Computed values

* BaVTeO6 (P-31c): r2SCANh largest atomic moment 0.80 μB, magnetisation 0.00 T, lead of parallel spins over the best other order -6 meV per magnetic atom
* AgCuAl2O4 (P-6m2): r2SCAN, averaged at 300 K, over all directions mean hole mass 3.45 mₑ
* orthorhombic perovskite LaGaO3, sodium at an interstitial site (Na(i)): r2SCAN, against HSE06's band edges defect's donor level, below the conduction-band bottom 0.54 eV, defect's deepest level, from the nearer band edge 0.54 eV
* hafnium zirconium oxide HfZrO (Pmn2_1): r2SCAN meta-GGA volume 15.6 Å³/atom
* Rh2CdGe (P4/mmm), (001) surface: r2SCAN meta-GGA work function 3.79 eV
* ordered Ba0.75Sr0.25ZrO3 (I4/mmm): r2SCAN+rVV10 net moment 0.00 μB/atom
* Ni-Zn-Sn compound Ni2ZnSn (Fm-3m), (110) surface, slab: large: RPBE adsorption energy of H by RPBE -0.253 eV
* Li3Sc(BO3)2 (P21/c), element: Li: SCAN change of the cell's net moment with one Li atom removed 1 μB
* Sc2CoSi2 (C2/m): r2SCAN meta-GGA bulk modulus 121 GPa
* iridium silicide Ir4Si5 (P-4c2): r2SCAN+rVV10 energy of formation -0.67 eV/atom
* Nb4SiC3 MAX phase(10-12) surface: r2SCAN meta-GGA surface energy 2.17 J/m2
* Cu2MnGeSe4(010) surface (Pmn2_1): r2SCAN meta-GGA adsorption energy of H by r2SCAN 1.01 eV, adsorption energy of N by r2SCAN 2.40 eV, adsorption energy of H less that of N by r2SCAN -1.39 eV